Simulation summary

BEEF-vdW on rev-vdW-DF2 geometries predicts that an ordered monolayer of the carboxylic acid C13H26O2 (R-COOH → RCOO* + ½ H2, R = dodecyl) on pristine Co(0001) (5.44 molecules per nm², 2 per cell) (remark: not checked against measurements; uncertain by about 0.2 μB) has a change in spin moment of the ferromagnetic slab upon adsorption of 0.0 μB per molecule.

LAK on r2SCAN geometries gives an H atom (neighbours Zn at 1.66 Å (which has 3 O), Zn at 1.76 Å (4 O); nearest O at 2.66 and 2.73 Å) at an O vacancy holding one H (charge -1; as H on metal; the missing O was bonded to 1 In, 1 Ga and 1 Zn; nearest metals In at 1.7 Å, Ga at 1.8 Å, Zn at 2.1 Å, Zn at 2.8 Å and Ga at 3.1 Å) in amorphous InGaZnO4 (cooled at 3 K/ps) (remark: such values missed their lab check, which had only other elements; a learned potential made the glass; metals trap two of the electrons, and in HSE06 such forms are almost never as stable as charge +1) a C_Q(²H) of -0.042 MHz and an electric field gradient asymmetry parameter of 0.79.

HSE06-D3//r2SCAN+rVV10 gives H2 on α-cristobalite SiO2(101) with 2.4 trimethylsiloxy and 2.4 OH groups per nm² (coverage 0.61 per nm², intact) (remark: not checked against measurements; one of several forms of this termination) an adsorption energy (negative if bound) of -0.12 eV.

PBE0-D3(BJ)//ωB97X-D3(BJ) predicts that the gas-phase dissociative electron attachment e⁻ + V(OMe)3 → V(OMe)2 + OCH3⁻ (remark: not checked against measurements) has a thermodynamic energy threshold E_thr at 0 K of 1.85 eV.

harmonic transition-state theory on optB88-vdW//rev-vdW-DF2 gives the reaction Al(CH3)2Cl* → Al(CH3)Cl* + CH3* on Al/Co-terminated CoAl(110) precovered with 1.9 (EtCp) per nm² (1.6 nm² cell) (remark: the same calculation in rev-vdW-DF2 missed its lab check on clean surfaces' barriers; the program warned about an electronic state; it may split as it lands; may be too fast, as any rise to the separated fragments isn't counted) a log10 of the forward rate constant in s⁻¹ at 200 °C of 7.7, a log10 of the forward rate constant in s⁻¹ at 300 °C of 8.4 and a log10 of the forward rate constant in s⁻¹ at 400 °C of 8.9.

LAK ΔSCF on r2SCAN geometries gives an O atom (of a hydroxyl; neighbours Ga at 1.85 Å (which has 4 O), Zn at 2.01 Å (5 O); H at 0.966 Å; 0.97 Å from the defect) at interstitial H (charge +1; as a hydroxyl; nearest metals Ga at 2.5 Å, Zn at 2.6 Å, Ga at 2.8 Å, Ga at 3.4 Å and Zn at 3.5 Å) in amorphous Ga-Zn oxide (Ga:Zn = 5:1) (remark: a learned potential made the glass; includes a lasting rearrangement of the glass; without the cell's charged background, about 0.2 eV higher per unit of positive charge) an O 1s core-level shift (CLS) from the mean O binding energy in the pristine film of 1.39 eV.

DFT-HSE06 gives Al on Si's site next to a vacancy of N in β-Si3N4 (P63/m) (charge -1, spin 1/2, on the N site with 3 Si at a mean 1.73 Å, about Cs symmetry) a total spin population on the Al atoms of 0.09 electrons, a total spin population on the N atoms of 0.29 electrons and a total spin population on the Si atoms of 0.62 electrons.

optB86b-vdW on r2SCAN geometries predicts that W migration by the vacancy mechanism in TaSi2 (P6222) (on Ta's site, paired with a vacancy of Ta) (remark: not checked against measurements; a lower path may be missing; activation energies built on it missed their lab check) has a migration barrier in all three dimensions of 5.62 eV and a highest saddle-point energy for solute jumps, relative to the most stable solute–vacancy pair of 5.62 eV.

r2SCAN+rVV10 gives the reaction Hhfac → hfac* + H* (by O-H scission; Hhfac = hexafluoroacetylacetone (enol)) on bare W(110) (1.13 nm² cell) (remark: not checked against measurements) an E(adsorbed products) − E(separated reactants), with the surface annealed of -5.21 eV.

harmonic transition-state theory on RPBE//rev-vdW-DF2 predicts that HCl_ads → Cl_ads + H_ads on Al3Ta(110), Al-terminated (remark: a lower minimum than the products' lies just after the saddle) has a log10 of the reverse reaction rate per site in s⁻¹ at unit coverages and 300 °C of 1.8.

r2SCAN+rVV10 predicts that one He atom in a-SiN:H with 20 at.% H (Si44N62H26 model) (at one cell's lowest site, centred 2.98 Å from the nearest atom of the undisturbed glass, closest contact He to H 2.98 Å, at rest) (remark: the glass is a bond-switching model) has a QTAIM charge of He of -0.01 e, a maximum atomic displacement of the glass of 0.02 Å and a strain energy E_strain of the host glass of 0.00 eV.

DFT-r2SCAN predicts that an O atom (bonded to 3 Ga; 3.14 Å from the defect) at interstitial H (charge +1; as a hydroxyl; nearest metals Ga at 2.5 Å, Ga at 2.5 Å, Ga at 2.7 Å, Ga at 2.8 Å and Ga at 3.1 Å) in amorphous oxide of In and Ga in the atomic ratio 1:5 (remark: not checked against measurements; a learned potential made the glass; without the cell's charged background, about 0.2 eV higher per unit of positive charge; with the core hole its sign may differ) has an initial-state contribution to the O 1s binding energy shift from the average over O atoms in the defect-free film of 0.41 eV and an initial-state oxygen 1s core-electron binding energy minus that of the same atom without the defect of 0.01 eV.